PBEsol gives MgLaAu2Zn2 (P-3m1) a volume per atom of 19.9 Å³/atom.

r2SCAN-L predicts that Sc2AsO (R-3m) has a density of states within about 0.4 eV of the Fermi energy of 0.391 states/eV per atom.

r2SCAN predicts that KCl2 (C2/m) has a calculated band gap of 3.02 eV.

HSE06 gives Rh3Ni2 (I4/mmm) (remark: doubtful: the cells may be in different spin or electronic states, so their differences needn't come from the stated change) a density of states within about 0.4 eV of the Fermi energy of 0.947 states/eV per atom.

HSEsol gives Ti2IrO5 (C2/m) a largest local magnetic moment (spin contribution) of 0.480 μB.

GW (G0W0 from r2SCAN) predicts that a neutral O interstitial defect in Al8NP7 (P-4m2) (64-atom cell) has a calculated widest band gap in the vicinity of the Fermi level of 1.817 eV and a calculated E_gap (HOMO-LUMO) of 1.817 eV.

LDA gives a neutral Ti-on-Ta antisite defect (site 1 of 2) in TiTaC (R3m) (24-atom cell, from the pure elements) (remark: doubtful: it includes the strain energy of another functional's geometry) a formation enthalpy of -0.29 eV.

r2SCAN+D3(BJ) gives a two-dimensional crystal of BiSb3Se4Te2 (Cm) (1 layer) a formation energy of -0.18 eV per atom.

HSE06 gives a Sr substitutional on Ca (site 2 of 3) in Ca5AuZn4 (P4/mmm) (20% Sr) a density of states within about 0.4 eV of the Fermi energy of 0.592 states/eV per atom.

SevenNet-0 (machine-learned potential) predicts that a neutral Hf-on-Ga antisite defect (site 1 of 3) in HfFe6Ga6 (Immm) (26-atom cell, from the pure elements) has a formation enthalpy of -0.32 eV.

SCAN predicts that CaF2-type nickel disilicide has a density of states within about 0.4 eV of the Fermi energy of 0.278 states/eV per atom.

HSE06 predicts that Y substituting for Ba (next to 5 Ba and 4 Ga) in Ba4AuGa (P4/mmm) (1 in 16) has a substitution energy of 0.06 eV.

PBEsol+DMFT predicts that a potassium chromite(11-20) slab (P63/mmc) (4.6 Å film) (remark: not the ground state) has a maximum long-time d-shell magnetic moment in the paramagnetic phase of 2.942 μB and a largest equal-time local magnetic moment of any d shell of 3.082 μB.

MACE-MPA-0 (machine-learned potential) predicts that a neutral Cu vacancy (6-fold site) in Zr2Cu2P3 (P-1) (28-atom cell, from the pure elements) has a formation enthalpy of 0.40 eV.

AM05 gives ordered MgZr0.5Ti0.5O3 (R3) a formation energy of -2.98 eV per atom.

PBEsol predicts that a Fe substitutional on Ga in Ni2GaGeO6 (R3) (1 in 4) has a substitution energy of 1.91 eV.

BLYP gives a neutral Cu-site vacancy in AgCu2 (I4/mmm) (27-atom cell) a density of states within about 0.4 eV of the Fermi energy of 0.268 states/eV per atom.

optB88-vdW gives TaNb3C2N2 (P-6m2) a density of states within about 0.2 eV of the Fermi energy of 0.410 states/eV per atom.

HISS predicts that the (100) surface of YFe4As2 (P42/mnm) (7.1 Å film) (remark: doubtful: it includes the strain energy of another functional's geometry) has a surface energy γ of 1.45 J/m^2.

revTPSS gives NiPdCu4Zn6 (I4/mmm) a density of states within about 0.4 eV of the Fermi energy of 0.332 states/eV per atom.

r2SCAN predicts that Rh3Pd (P4/mmm) has a unit-cell edge length a of 2.703 Å and a lattice constant c of 7.672 Å.

r2SCAN+SOC gives an In substitutional on Si in Rh2CuSi (P4/mmm) (1 in 8) (remark: doubtful: it includes the strain energy of another functional's geometry) a substitution energy of 1.98 eV.

LAK gives BaCo2P4 (I4/mmm) a density of states within about 0.4 eV of the Fermi energy of 0.571 states/eV per atom.

HSE06 predicts that Cu2Bi2HfO4Se2 (I4/mmm) has a calculated band gap of 1.26 eV.

HSE06 gives the neutral W self-interstitial in NbW3S6Se2 (P-6m2) (36-atom cell) a density of states within about 0.4 eV of the Fermi energy of 0.144 states/eV per atom.

PBEsol predicts that ordered Hf0.5Ti1.5Pd2InSb (C2) has a reciprocal of the direction-averaged inverse hole effective mass of 0.861 m_0.

r2SCAN gives a neutral C-site vacancy in HfRu3C (Pm-3m) (40-atom cell, from the pure elements) a formation enthalpy of 0.43 eV.

r2SCAN gives a neutral B-site vacancy in Al3B2As5 (Cm) (30-atom cell) a calculated widest band gap in the vicinity of the Fermi level of 0.813 eV and a calculated E_gap (HOMO-LUMO) of 0.000 eV.

PBEsol gives a BaPtGe3(100) slab (I4mm) (6.8 Å film) a surface energy γ of 0.87 J/m^2.

r2SCAN gives an Al substitutional on Cd (3-fold site) in Cd2InSbO6 (R3) (1 in 6) a unit-cell edge length a of 5.479 Å, a lattice constant c of 14.44 Å, a mean distance between the dopant and its 3 nearest neighbours of 1.957 Å and a relative change in mean atomic volume of -0.598 %.

rev-vdW-DF2 predicts that the neutral Pd self-interstitial in Pd5ZnP (P4/mmm) (28-atom cell) has a density of states within about 0.4 eV of the Fermi energy of 0.418 states/eV per atom.

HSE06 predicts that a neutral Ga-site vacancy in cesium tetrabromogallate (Pnma) (24-atom cell) (remark: doubtful) has a calculated widest band gap in the vicinity of the Fermi level of 1.695 eV.